Q: What does GGA-PBEsol give for B substituting for Si in HfSiO4 [F-43m] (1 in 4) (remark: doubtful: it includes the strain energy of another functional's geometry)?
A: The substitutional energy is 3.97 eV.

Task: estimate the r²SCAN+D3(BJ) result for P substituting for S in Hf2SSe3 [P3m1] (1 in 4) (remark: doubtful).
Answer: substitutional energy 2.71 eV

Q: What does PET-OMAD-S (machine-learned potential) give for Ga substituting for Si (site 4 of 4) in SnSi4C3Ge2 [Cm] (1 in 12)?
A: The substitutional energy is 0.25 eV.

Q: What does GGA-PBEsol give for O_C in cubic ZrC (1 in 16)?
A: The substitutional energy is -4.65 eV.